Ag3LaGa2O6 [C2/m] / DFT (r2SCAN) (remark: doubtful: the cell and its end members may not have kept one structure) / energy of mixing from AgGaO2 and AgLaO2 in the R-3m structure: 91.47 meV/atom